Si₂CGe(112̄0) surface [P3m1], film thickness 8.5 Å by WC -> work function Φ 4.3 eV
rutile VO2 [P42/mnm], (100) surface, 9.1 Å film by PBEsol -> work function Φ 5.7 eV; vs observed: VO2 (P21/c): work function 4.81 eV
NiFeP₄(110) surface [P2/m], film thickness 7.5 Å by r2SCAN (remark: doubtful) -> work function Φ 5.3 eV
Rh₃Te₂(100) surface [Cmcm], film thickness 3.7 Å by PBEsol -> work function Φ 4.6 eV
Al₆WTi(010) surface [C2/m], film thickness 5.7 Å by PBE -> work function Φ 4.4 eV
VCo2Sn [Fm-3m], (110) surface, 4.3 Å film by PBE -> work function Φ 4.5 eV
CuNiCo(010) surface [Imm2], film thickness 8.8 Å by PBE -> work function Φ 4.4 eV
W₂VCN₂(010) surface [Amm2], film thickness 8.5 Å by PBEsol -> work function Φ 4.6 eV